Calculated properties

With r2SCAN, we obtain for ZnZrGe in P4/nmm, No. 129 a V/N of 17 Å^3/atom. With r2SCAN, we obtain for Rh2BaP2 in C2/c, No. 15 a PDOS(EF) of barium 5d orbitals per eV per atom of Ba of 0.27, a PDOS(EF) of rhodium 4d orbitals per eV per atom of Rh of 0.40 and a PDOS(EF) of phosphorus 3p orbitals per eV per atom of P of 0.24. With r2SCAN, we obtain for Sn4AuNi in P21/c, No. 14 a reflectance at 450 nm of 69 %, a reflectance at 550 nm of 69 %, a reflectance at 633 nm of 71 % and a reflectance at 650 nm of 71 %. With r2SCAN, we obtain for TaLu3O7 in P-1, No. 2 a calculated minimum direct band gap of 3.82 eV and a calculated band gap including spin-orbit coupling of 3.63 eV.